(10-11) ordered Ga0.4Al0.6 surface [R-3m], thickness t = 10.0 Å
functional: DFT-HSE06
calculated bandgap energy: 0.0 eV

(100) Co2AgCu surface [I4/mmm], thickness t = 7.1 Å
functional: HISS
remark: doubtful: the cells may be in different spin or electronic states, so their differences needn't come from the stated change
largest on-site spin moment: 2.400 μB

K4Na2PBi [Amm2]
functional: DFT-r2SCAN
atomic volume: 35 A^3/atom

YPd4P2 [C2/m], Ag substitutional on Pd (site 2 of 2), site fraction 1/16
functional: AM05
density of states within about 0.4 eV of the Fermi energy: 0.411 states/eV per atom

Zn7S2Te5 [R3m]
functional: SevenNet-l3i5 (machine-learned potential)
elastic constant C44: 18.50 GPa
νH: 0.321

shandite-type Pd3Tl2S2
functional: DFT-r2SCAN
density of states within about 0.4 eV of the Fermi energy: 0.509 states/eV per atom

(100) MnNi3 surface [I4/mmm], thickness t = 7.0 Å
functional: DFT-PBEsol
density of states within about 0.2 eV of the Fermi energy: 1.385 states/eV per atom
electron spin polarization in an energy window around EF: -15.30 %
largest on-site spin moment: 3.729 μB

Co3PtNi2 [C2/m]
functional: r2SCAN+rVV10
density of states within about 0.2 eV of the Fermi energy: 0.965 states/eV per atom
electron spin polarization in an energy window around EF: -69.15 %
largest on-site spin moment: 2.040 μB

Ni3InSn2 [P6/mmm]
functional: DFT-HSE06
density of states within about 0.4 eV of the Fermi energy: 0.284 states/eV per atom

(010) ordered Mg0.2Cd0.2Hg0.6Te surface [Imm2], thickness t = 9.2 Å
functional: DFT-r2SCAN
mean nearest-neighbour (NN) spacing: 2.780 angstrom
film thickness (nucleus to nucleus): 7.503 angstrom
minimum interatomic distance: 2.748 angstrom

Li4Cl3Br [Pm-3m], Ag substituting for Li (next to 6 Cl), 1 in 16
functional: SG4
substitution energy E_sub: 2.9 eV

(110) YAg8 surface [I4/mmm], thickness t = 6.2 Å
functional: DFT-r2SCAN
electron work function: 4.2 eV

dicobalt boride (Co2B) [I4/mcm], vanadium substitutional on Co, site fraction 1/16
functional: DFT-r2SCAN
density of states within about 0.4 eV of the Fermi energy: 0.702 states/eV per atom
electron spin polarization in an energy window around EF: -45.52 %
net spin magnetic moment per cell: 19.41 μB
largest on-site spin moment: 1.564 μB

(010) Sr2Ir2CuSi3 surface [Amm2], thickness t = 4.2 Å
functional: DFT-HSE06
remark: doubtful: it includes the strain energy of another functional's geometry
surface energy per unit area: 1.3 J/m²

NiAu3 [I4/mmm], Pd substitutional on Au (site 3 of 3), 16.7% Pd substitution
functional: DFT (LDA)
density of states within about 0.4 eV of the Fermi energy: 1.329 states/eV per atom

Ga3Al2AsNP3 [C2221]
functional: PET-OMAD-S (machine-learned potential)
formation energy from the elements: -0.5 eV atom⁻¹